Calculations on AlHI/NiAl(110) with mixed Al/Ni termination with rev-vdW-DF2 yield a nearest surface Ni distance from adsorbate Al of 2.33 angstrom, a shortest aluminum-aluminum bond from adsorbate to surface of 2.81 angstrom, a nearest surface Ni distance from adsorbate H of 1.56 angstrom, a r(Al–H) within the adsorbate of 1.87 angstrom and a r(Al–I) within the adsorbate of 2.48 angstrom.
Calculations on AlCl3 adsorbed on bare Ni(100) (coverage 1.04 per nm², intact) with vdW-DF2 (remark: at best metastable, as a reacted form is lower in r2SCAN+rVV10) yield a minimum Al-Ni distance between adsorbate Al and surface Ni of 2.37 angstrom.
Calculations on AlEt3 adsorbed on bare NiSi(010), in the setting Pnma, whose b is the shortest axis (coverage 0.89 per nm², intact) with vdW-DF2 (remark: the thin slab distorts; the surface is metastable, as it has a lower form; at best metastable, as a reacted form is lower in r2SCAN+rVV10) yield a minimum Al-Ni distance between adsorbate Al and surface Ni of 2.50 angstrom.